Simulation summary

formula	symmetry	system	theory	result
tetragonal TaMnNiRh	I-4m2, No. 119	-	PBEsol+DMFT	maximum dynamically screened moment of a d shell in the paramagnetic state 2.559 μ_B; highest instantaneous on-site magnetic moment of the d electrons 2.987 μ_B
cubic TiMnCoGa	F-43m, No. 216	(001)-plane biaxial strain: -1.6%	AM05	net spin moment 0.23 μ_B/atom